DFT results

amorphous InGaZnO4, In atom (bonded to 5 O; 3.92 Å from the defect) at interstitial H (charge -1; as H on metal; nearest metals Zn at 1.6 Å, Zn at 1.7 Å, In at 3.2 Å, In at 3.2 Å and Ga at 3.3 Å)
functional: DFT (r2SCAN)
remark: such values missed their lab check, which had only other elements; a learned potential made the glass; usually not the lowest form at this charge
C_Q(¹¹⁵In): -250 MHz
EFG asymmetry parameter η: 0.20

amorphous In-Ga-Zn oxide (In:Ga:Zn = 2:2:1), O atom (bonded to 2 In, 1 Ga and 1 Zn at 1.84 to 2.60 Å), defect-free, quenched sample 3
functional: LAK on r²SCAN geometries
remark: such values missed their lab check; a learned potential made the glass
nuclear quadrupole coupling constant C_Q of ¹⁷O: -3.78 MHz

gas-phase dissociation SiMe2(SH)⁻ → SiMe(SH)⁻ + CH3
functional: ωB97M-V//ωB97X-D3(BJ)
remark: not checked against measurements
energy of dissociation at 0 K: 3.14 eV

ZnF2(110), reaction Zn(acac)* + F* → Zn vacancy + ZnF(acac)(g) at a top Zn atom (originally bonded to 5 F), 1.65 nm² cell
functional: RPBE//r²SCAN+rVV10
remark: not checked against measurements
E_des(etch product): 1.07 eV

ordered Hf0.5Zr0.5O2 (No. 7), Al dopant on a Hf site paired with an O monovacancy (AlHf–VO), ordered alloy, lowest-energy configuration for each charge state
functional: hybrid DFT (HSE06)
remark: the supercell may bias an open shell's anisotropy; not checked against measurements
(0/-1) charge transition level above the VBM at -1.5% hydrostatic volume change: 4.342 eV
(0/-1) charge transition level above the VBM at +1.5% hydrostatic volume change: 4.303 eV
(0/-1) charge transition level above the VBM at -2% biaxial strain in the (001) plane: 4.312 eV
(0/-1) charge transition level above the VBM at +2% biaxial strain in the (001) plane: 4.313 eV
(0/-1) charge transition level above the VBM at -1% strain under uniaxial stress along [100]: 4.301 eV
(0/-1) charge transition level above the VBM at +1% strain under uniaxial stress along [100]: 4.340 eV

reaction SiH4* → SiH3* + H* on Si-terminated ZrSi2(021) (axes c < a < b)
functional: RPBE//rev-vdW-DF2
remark: not checked against measurements
ΔE of reaction with adsorbates at infinite separation: -1.23 eV

gaseous CuC9H20N3, the monomer of Cu2(iPr-guan)2, from the crystal with space group C2221, 2 formula units per primitive cell
functional: rev-vdW-DF2
dipole moment magnitude: 1.52 D

amorphous oxide with a metal composition of In:Ga:Zn = 3:1:2, In atom (bonded to 6 O; 3.53 Å from the defect) at interstitial H (charge -1; as H on metal; nearest metals Zn at 1.7 Å, In at 1.9 Å, In at 2.8 Å, Zn at 3.0 Å and Zn at 3.2 Å)
functional: HSE06 on r²SCAN geometries
remark: such values missed their lab check, which had only other elements; a learned potential made the glass; usually not the lowest form at this charge; includes a lasting rearrangement of the glass
C_Q(¹¹⁵In): 90 MHz

Ru vacancy in amorphous Ru37Ta37N26, avg. over sites
functional: DFT (r2SCAN)
remark: not checked against measurements; a learned potential made the glass; only 2 sites gave a value; sites were chosen for an easy hop of the host's atom
ΔE‡ for a neighboring Ru atom hopping into the vacancy: 1.46 eV

clean (0001) facet of Ru, reaction [C2H5O]* + Hf(NEtMe)4 → NEtMe* + [C2H5O]Hf(NEtMe)3 (Hf(NEtMe)4 = tetrakis(ethylmethylamido)hafnium) at a full inhibitor layer of ethanol (bound by EtOH → C2H5O* + ½ H2; 5.7 per nm²), less one molecule per cell,, simulation cell cross-section 1.57 nm²
functional: rev-vdW-DF2//r²SCAN+rVV10
remark: not checked against measurements; an unconfirmed saddle; the top may be a constrained point on the way into the layer
energy of the transition state with respect to the separated reactants: 1.18 eV
reaction barrier from the adsorbed state: 1.83 eV

intermediate in the aqueous cleavage of the Si-O bond of Si(OH)3-OGe(OH)3 (a cluster model of SiGe's oxide) by H3PO4, 3 further explicit waters, etchant at 1 mol/L, associative path; at this point: adduct
functional: ωB97M-V/SMD//B3LYP-D4
Si(central)–O(leaving) Wiberg index: 0.66
IAO net charge q(Si) of the central atom: 1.88 e
partial charge on the leaving oxygen from intrinsic atomic orbital analysis: -0.97 e

wurtzite aluminium nitride (No. 186), Al-on-N antisite defect (AlN), charge -1, spin 1/2, about Cs symmetry, nucleus: N with 4 Al at 1.84 to 1.90 Å, 3.21 Å from the atom with the most spin, mean of 2 alike
functional: hybrid DFT (HSE06)
smallest-magnitude principal value of the ¹⁴N hyperfine tensor: 2.94 MHz
intermediate-magnitude principal value of the ¹⁴N hyperfine tensor: 2.98 MHz
largest-magnitude principal value of the ¹⁴N hyperfine tensor: 4.88 MHz
core spin-polarisation contribution to the ¹⁴N Fermi contact term: -0.49 MHz

isolated neutral Kr–Cd atom pair, lowest-energy electronic solution found
functional: scalar-relativistic r²SCAN
E(HOMO) at a distance of 2.2 Å: -4.48 eV
E(HOMO) at a distance of 2.4 Å: -4.76 eV
E(HOMO) at a distance of 2.6 Å: -5.02 eV
E(HOMO) at a distance of 2.8 Å: -5.24 eV
E(HOMO) at a distance of 3 Å: -5.42 eV
E(HOMO) at a distance of 3.25 Å: -5.58 eV

missing O atom near the interface of amorphous HfO2 with amorphous InGaZn4O7, 0.9 Å deep in a-InGaZn4O7, measured from interface 2
functional: hybrid DFT (HSE06)
remark: one site in one model; the glass itself may hold the carrier; a nearby site is lower; a lower state of another sort isn't counted; a lower structure may be missing; this method missed its lab check
+2/+1 CTL referenced to the VBM of amorphous InGaZn4O7: 1.51 eV

a-InZnO (In:Zn = 1:2), In atom (bonded to 6 O; 3.87 Å from the defect) at an O vacancy holding one H (charge +1; as H on metal; the missing O was bonded to 1 In and 3 Zn; nearest metals Zn at 1.6 Å, Zn at 2.3 Å, In at 2.3 Å, Zn at 2.9 Å and Zn at 3.6 Å)
functional: DFT (r2SCAN)
remark: such values missed their lab check, which had only other elements; a learned potential made the glass; includes a lasting rearrangement of the glass
C_Q(¹¹⁵In): -155 MHz
EFG asymmetry parameter η: 0.76

single Ca atom on free-standing ML 1H-WS2 with a pair of nearest-neighbour vacant S columns
functional: HSE06+rVV10 on r²SCAN+rVV10 geometries
remark: not checked against measurements; assumes that the spin changes freely
permeation barrier across the sheet, referenced to the landing site: 4.06 eV